Calculations on F on O's site next to Si on Hf's site in monoclinic HfO2 (space group P21/c) (charge 0, spin 1/2, on the O site with 3 Hf at a mean 2.08 Å, about C1 symmetry, nucleus: O with 1 Si at 1.72 Å and 3 Hf at 2.19 to 2.37 Å, 1.72 Å from the atom with the most spin) with r2SCAN on HSE06 geometries yield a nuclear quadrupole coupling constant of ¹⁷O of -2.95 MHz and a net spin within the atom's Voronoi cell of 0.039 electrons.